Calculations on ZnAs₂Te in #160 with PBEsol+D3 yield a formation energy of -0.06 eV per atom.
With PBEsol, we obtain for InAlTeS₅ in #1 a formation energy of -0.44 eV per atom.